formula	space group	case	functional	remark	computed band gap E_g [eV]
KNaTeBr6	P312	(11-20) surface, 3.7 Å film	LDA	-	0.00
Ta3W2C5	Immm	(010) surface, 6.6 Å film	HSE06	-	0.00
PaCl4	-	(001) film, about 8 Å thick, with I for the outermost Cl	HISS	-	2.95
Mg3Hf2TiN6	-	(100) film, about 13 Å thick (on the ordered crystal's own axes)	GW (G0W0 from r2SCAN)	-	2.38
silver palladium indium antimonide Ag3Pd3InSb	Imm2, #44	-	HSE06	-	0.00
zirconium aluminum arsenide Zr6AlAs2	P-62m, #189	(10-10) surface plane, t_film = 12.7 Å	HISS	-	0.00
AgCoF4	Cmmm	(010) surface, 7.2 Å film	HSE06	not the ground state	2.79
scandium hafnium nitride Sc3Hf2N4	C2/m, #12	(001) surface plane, t_film = 20.2 Å	r2SCAN	-	0.00
Sn2Ba2S3O3	Fmmm, #69	-	HSE06	-	0.00
KPbP	P63mc	(11-20) surface, 8.3 Å film	LDA	-	0.47
Cu-Ag-Al compound Cu4Ag2Al9	C2, #5	-	r2SCAN	-	0.00
La-Ni-Pd-Zn compound La4Ni3PdZn2	Cm, #8	-	r2SCAN	-	0.00
half-Heusler TiIrAs	F-43m	(110) surface, 4.2 Å film	HSE06	-	0.52
GaV4GeC2 (11-20)	P-6m2, #187	t_film = 4.4 Å	LDA	-	0.00
magnesium tin oxide MgSnO2	Pmm2, #25	sheet, 2 layers thick	HISS	-	2.49
Mo2ReSSe5	Cm	sheet, 1 layer	HISS	-	0.00
LaYIrGa	Amm2	(010) surface, 8.3 Å film	HSE06	-	0.00
Ti-Al compound Ti2Al	Pnma, #62	(001) surface plane, t_film = 12.6 Å	HSE06	-	0.00
SbSe2	R-3m	-	PBEsol+D3(BJ)	-	0.00
Y-Ni-Ga compound YNiGa2	Cmcm, #63	(001) surface plane, t_film = 6.6 Å	PBEsol	-	0.00
hafnium cobalt germanide Hf2Co3Ge	-	(10-10) film, ~9 Å thick, indexed on the ordered crystal's axes, outermost Co replaced by Cu	HSE06	-	0.00
Ag2Al	Cm	-	HSE06	-	0.00
NaK4At5 (11-20)	R-3m, #166	t_film = 7.5 Å	HSEsol	-	3.43
Hf-Mo-Al compound Hf6MoAl	I4/mmm, #139	(100) surface plane, t_film = 11.3 Å	HSEsol	-	0.00